LDA on r2SCAN+rVV10 geometries gives a vacuum-separated HfO2 (112) slab containing 8 cation planes and constructed from the tetragonal structure (space group P42/nmc) (4 adsorbed H2O per face per 36 Å² surface unit cell, indices based on a 3.6 × 3.6 × 5.2 Å unit cell) (remark: the same calculation in r2SCAN+rVV10 missed its lab check; it may have no barrier to the lower form; only metastable) a surface formation energy (mean of both faces, relative to the crystal and free H2O at 0 K) of -1.0 J/m² and an adsorption energy per H2O relative to the bare film (negative if favorable) of -1.659 eV.
HSE06 ΔSCF on r2SCAN geometries gives an O atom (of a hydroxyl; neighbours Ga at 1.84 Å (which has 4 O), Zn at 2.14 Å (5 O), In at 2.28 Å (4 O); H at 1.026 Å; 1.03 Å from the defect) at interstitial H (charge -1; as a hydroxyl; nearest metals Ga at 2.4 Å, Ga at 2.6 Å, Zn at 2.6 Å, In at 2.7 Å and In at 2.8 Å) in amorphous In-Ga-Zn oxide (In:Ga:Zn = 5:1:3) (remark: a learned potential made the glass; it may ionize in a larger cell; metals trap two of the electrons, and in HSE06 such forms are almost never as stable as charge +1; includes a lasting rearrangement of the glass; without the cell's charged background, about 0.2 eV higher per unit of positive charge) an O 1s chemical shift in binding energy, referenced to the average of all O sites in the defect-free film of 1.84 eV.
DFT (PBEsol) predicts that the As_O defect in α-gallia (in the q = -1 charge state) has a d(As–Ga) for the 2 closest Ga atoms of 2.20 angstrom, an As–Ga stretching force constant for the 2 nearest Ga neighbors of 16.2 eV/Å², a 3rd to 4th shortest As–Ga interatomic distance of 2.27 angstrom and an As–Ga stretching force constant for the 3rd to 4th nearest Ga atoms of 12.4 eV/Å².
PBE0-D3(BJ) on r2SCAN+rVV10 geometries predicts that the reaction P-O + HF → P-F + H-O of one molecule with one P-O bond in phosphosilicate glass (PSG) with P:Si = 1:8 (Si32P4O74 model) (for one 1.57 Å bond taken as typical, with O (linking 1 P and 1 Si at 132°) displaced from the attacked P (4-fold coordinated by O)) (remark: the glass is a bond-switching model; the highest of 2 saddles; the H passes by way of another atom; a higher saddle may lie on the way) has a calculated Γ-point band gap of the cell at the transition state of 7.56 eV.
optB88-vdW//rev-vdW-DF2 gives the reaction Ru(dmbd)(CO)3* → Ru(dmbd)(CO)2* + CO* on Ru(0001) precovered with 7.5 NH per nm² (1.59 nm² cell, dmbd: 2,3-dimethylbutadiene) (remark: the same calculation in rev-vdW-DF2 missed its lab check on clean surfaces' barriers) a forward barrier E_a,fwd, referenced to the adsorbed reactant of 0.15 eV, an apparent activation energy relative to the gas-phase reactant of -2.59 eV and a change in apparent activation energy relative to the clean surface, both measured from the gas phase of 0.77 eV.
r2SCAN+rVV10//rev-vdW-DF2 predicts that AlH3 adsorbed on the Al-terminated RuAl(100) surface (remark: the same calculation in rev-vdW-DF2 missed its lab check) has an E_ads (negative if bound) of -2.67 eV and a formation energy using bulk aluminum and the gas-phase H2 molecule as references of -1.12 eV.
PBEsol (partly with r2SCAN force constants) + T-matrix and Boltzmann transport gives the Sb_P defect in B3 aluminium phosphide (electrically neutral, 1x10^20 defects/cc) (remark: the same calculation in r2SCAN missed its lab check) a ⟨τ_ph-def⁻¹⟩ at 1 THz (mass difference only) of 0.59 ns⁻¹, a ⟨τ_ph-def⁻¹⟩ at 1.5 THz (mass difference only) of 4.8 ns⁻¹, a ⟨τ_ph-def⁻¹⟩ at 2 THz (mass difference only) of 36 ns⁻¹, a ⟨τ_ph-def⁻¹⟩ at 3 THz (mass difference only) of 120 ns⁻¹, a ⟨τ_ph-def⁻¹⟩ at 4 THz (mass difference only) of 47 ns⁻¹ and a ⟨τ_ph-def⁻¹⟩ at 6 THz (mass difference only) of 39 ns⁻¹.
ωB97M-V//ωB97X-D3(BJ) predicts that the gas-phase ion-pair formation e⁻ + SnH3(NHtBu) → SnH2(NHtBu)⁺ + H⁻ + e⁻ (remark: not checked against measurements) has an E_th (thermochemical, 0 K) of 8.84 eV.
r2SCAN+rVV10//rev-vdW-DF2 predicts that a layer of N* adatoms on Si-terminated HfSi(210) (axis convention b < c < a) (A = 1.07 nm²) (remark: not checked against measurements; the surface itself rearranges; may be far too high, as forms that rebuild the surface were set aside) has an E_f per adsorbate at 15.9 nm⁻² (average, referenced to N2(g)) of -1.31 eV and an E_f per adsorbate at 16.8 nm⁻² (average, referenced to N2(g)) of -1.25 eV.
PBE0-D3(BJ) on r2SCAN+rVV10 geometries gives the reaction Si-N + H2S → Si-SH + H-N of one molecule with one Si-N bond in Si3N4 with an amorphous structure (bond with the minimum transition-state energy among those sampled) (remark: barely checked against measurements; a learned potential made the glass; probably about 0.2 eV too low, to judge by coupled cluster on molecules; the molecule may have easier ways to react; the molecule is no longer intact at the start) an E_TS − E(lowest state of the molecule beside the bond) of 0.44 eV.
HSE06 hybrid DFT gives the C_i–Au_Si center in diamond cubic silicon (Q = -2, S = 1/2, point group ~Cs) a sum of Au atomic spin populations of 0.01 electrons, a sum of C atomic spin populations of 0.51 electrons and a sum of Si atomic spin populations of 0.48 electrons.
r2SCAN meta-GGA gives interstitial O at the Σ75 (3 -4 0)/(2 -11 10) 52.2° asymmetric grain boundary in CsCl-type NiAl (site at rank 1 of 141 in descending stability according to a machine-learned interatomic potential, solute atoms per area 0.81 nm⁻²) (remark: may depend on the cell's size) a shortest oxygen-aluminum distance of 1.79 angstrom and an O solute Voronoi volume of 10.5 Å3.
harmonic transition-state theory on rev-vdW-DF2 predicts that the reaction W((CH3)3CN)* + O* → W(CH3C(CH2)(CH3)N)* + OH* on W(110) (remark: this method missed its lab check on barriers; a bond is so stretched that an adsorbate may be little more than its pieces; a ligand is bound by another atom than usual; the barrier may be far too high, as the path may not begin at the reactant's lowest pose) has a log10 of the site-normalized forward rate constant in s⁻¹ at unit coverages, 200 °C of -8.3, a log10 of the site-normalized forward rate constant in s⁻¹ at unit coverages, 300 °C of -4.6 and a log10 of the site-normalized forward rate constant in s⁻¹ at unit coverages, 400 °C of -2.0.
ωB97M-V//r2SCAN+rVV10 gives the reaction O-H* + HfCl4 → O-HfCl3* + HCl at a full inhibitor layer of butanethiol (bound by BuSH + OH* → C4H9S* + H2O; 3.0 per nm²) on hydroxylated (-111) surface of monoclinic ZrO2, with 4.5 bridging OH groups per nm² (supercell area of 1.33 nm²) (remark: not checked against measurements; from a constrained structure, not a true saddle; the products lie above the transition state) an E_TS − E(separated reactants) of -1.52 eV and a transition-state energy difference between the inhibited and uninhibited surfaces (inhibited − uninhibited, each at its best site) of 0.89 eV.
ωB97X-D3(BJ) gives gaseous (CH2SiCl2)2⁻ (doublet, anion of: 1,1,3,3-tetrachloro-1,3-disilacyclobutane) a maximum Hirshfeld atomic spin population for Cl of 0.16, a lowest Hirshfeld spin population on a single Si atom of 0.03, a maximum Hirshfeld atomic spin population for Si of 0.57 and a Hirshfeld spin population of each CH2 fragment of 0.03.
CCSD(T)//ωB97X-D3(BJ) predicts that the gas-phase dissociative ionization e⁻ + GeH3(SiMe3) → GeH2(SiMe3)⁺ + H + 2 e⁻ (remark: not checked against measurements) has an E_th (thermochemical, 0 K) of 10.44 eV.
r2SCAN meta-GGA gives Cl_i in a melt-quenched a-InGaZnO4 model, dT/dt = -270 K/ps during the quench (charge -1, as a chloride ion, with Cl bonded to Zn at 2.34 Å, In at 2.53 Å) (remark: a learned potential made the glass) a maximum harmonic wavenumber ν̃_max of the defect atoms, host held fixed of 275 cm-1 and a Bader charge q_Bader of that Cl of -0.64 e.
PBEsol on rescaled r2SCAN geometries gives RhSi (rhodium silicide) [Pnma] (remark: not checked against measurements) an area-normalised bulk conductance in the ballistic limit ([001] direction, 300 K) of 0.240 ×10¹⁵ S/m².
HSE06 (partly with r2SCAN force constants) + T-matrix and Boltzmann transport gives the Pd_Al defect in α-aluminium oxide (charge state +1, free-carrier scattering neglected, defect concentration 1 × 10²⁰ cm⁻³, directionally averaged) (remark: the same calculation in r2SCAN missed its lab check on dopants that give free carriers; the defect's scattering is probably a little low) a lattice thermal conductivity at 300 K with defect scattering from force-constant changes only of 35.0 W/(m K).
RPBE on r2SCAN+rVV10 geometries gives one Sn atom on free-standing graphene with a Stone-Wales defect (remark: the same calculation in r2SCAN+rVV10 missed its lab check) a −ΔE_ads at the most stable site, relative to the free atom of 0.72 eV, an E_TS (through-sheet penetration, free atom = 0) of 5.83 eV, a most favorable site energy, adatom on the perfect sheet as reference of -0.75 eV and a transition-state energy of through-layer migration, adatom on the pristine layer as reference of 5.80 eV.
HSE06 hybrid DFT predicts that interstitial Na in wurtzite CdS [P63mc] (remark: a lower state may be missing; this method missed its lab check) has an upper limit of the stable charge-state range of 1 e and a lowest value of q among the stable charge states of 0.00 e.
HSE06 hybrid DFT gives polar orthorhombic HfO2 (space group 29) with cation-site Be at 9.38% and compensating O vacancies on 4.69% of the O sublattice (fully relaxed, single Hf29Be3O61 SQS) (remark: not checked against measurements; the polar phase is strongly distorted; a more distorted form of the stress-free polar phase is lower) a calculated band gap E_g (counting any defect levels) of 5.8 eV.
RPBE on rescaled rev-vdW-DF2 geometries predicts that the H_Al defect 2.2 Å beneath the Al/Ir-terminated (110) surface of IrAl (H sits at the side of the vacancy, whose formation is included) (remark: the same calculation in rev-vdW-DF2 missed its lab check on pure metals) has a substitution energy (H taken from gaseous ½ H2, Al returned to solid Al) of 2.87 eV and an energy change on moving the impurity to this site from an equivalent site 4.4 Å below the surface of 0.08 eV.
r2SCAN-D4//ωB97X-D3(BJ) predicts that the gas-phase ligand exchange Mo(N(CH3)2)4 + BH3 → MoH(N(CH3)2)3 + BH2N(CH3)2 (remark: not checked against measurements) has a reaction enthalpy ΔH_r (298 K) of -97.6 kJ/mol.
LAK on r2SCAN geometries gives an In atom (bonded to 5 O and 1 H; to 6 O without the defect; 1.97 Å from the defect) at an O vacancy holding one H (charge -1; as H on metal; the missing O was bonded to 4 In; nearest metals Ga at 1.7 Å, In at 1.7 Å, In at 1.8 Å, In at 3.2 Å and Zn at 3.6 Å) in amorphous phase of In-Ga-Zn-O with 4:1:1 cation stoichiometry (remark: such values missed their lab check, which had only other elements; a learned potential made the glass; it may ionize in a larger cell; metals trap two of the electrons, and in HSE06 such forms are almost never as stable as charge +1) a ¹¹⁵In NQCC (C_Q) of -185 MHz.
ωB97M-V//ωB97X-D3(BJ) predicts that the gas-phase abstraction SiH3N(CH3)2 + Cl → SiH2N(CH3)2 + HCl has a reaction enthalpy ΔH_r (298 K) of -56.4 kJ/mol, a reaction Gibbs free energy (T = 100 °C, p = 1 bar) of -64.8 kJ/mol, a reaction Gibbs free energy (T = 200 °C, p = 1 bar) of -67.2 kJ/mol, a reaction Gibbs free energy (T = 300 °C, p = 1 bar) of -69.6 kJ/mol and a reaction Gibbs free energy (T = 400 °C, p = 1 bar) of -72.0 kJ/mol.
PBEsol ΔSCF on r2SCAN geometries predicts that C on Si's site next to F on O's site in α-quartz SiO2 [P3221] (charge -1, atom: C with 3 O at 1.41 to 1.46 Å and 1 Si at 2.15 Å, part of the defect) (remark: such values missed their lab check) has a C 1s XPS chemical shift vs. C on the Si site (q = 0) of -3.76 eV.
ωB97M-V//PBE0-D3(BJ) gives the gas-phase reaction Cu(nacnac)(py) → Cu(nacnac) + pyridine (nacnac: N,N'-dimethyl-2,4-pentanediiminato, py: pyridine) (remark: this method missed its lab check) a BDE_298 of 83.2 kJ/mol, a Gibbs free energy of reaction at 298 K and 1 bar of 36 kJ/mol, a Gibbs free energy of reaction at 500 K and 1 bar of 1 kJ/mol and a Gibbs free energy of reaction at 700 K and 1 bar of -34 kJ/mol.
r2SCAN-D4//ωB97X-D3(BJ) predicts that the gas-phase dissociative ionization e⁻ + FeCp(NH2) → FeCp⁺ + NH2 + 2 e⁻ (remark: not checked against measurements) has an E_th (thermochemical, 0 K) of 10.20 eV.
ωB97M-V//ωB97X-D3(BJ) predicts that the gas-phase dissociative electron attachment e⁻ + BH2(NHtBu) → BH(NHtBu) + H⁻ (remark: not checked against measurements) has an E_th (thermochemical, 0 K) of 3.77 eV.
rev-vdW-DF2 gives an ordered monolayer of the amine C18H39N (R-NH2 → RNH2*, R = octadecyl) on bare Co(0001) (remark: this kind of calculation missed its lab check) a grafting density σ with minimum energy per molecule (σ = 3.81, 4.76 or 5.44) of 4.76 molecules/nm².
ωB97M-V//ωB97X-D3(BJ) gives the gas-phase ion-pair formation e⁻ + Ru(acac)(cod) → Ru(cod)⁺ + acac⁻ + e⁻ (acac: acetylacetonato, cod: 1,5-cyclooctadiene) (remark: not checked against measurements) an E_th (thermochemical, 0 K) of 7.62 eV.